Computed values

compound  space group  theory  remark  SrCaAg$_{6}$–SrCaMg$_{6}$ mixing energy (Pmm2 endmembers as reference) [meV atom⁻¹]
ordered Sr$_{0.5}$Ca$_{0.5}$MgAg$_{2}$  Pmm2, no. 25  LAK  doubtful: it includes the strain energy of another functional's geometry  -50.92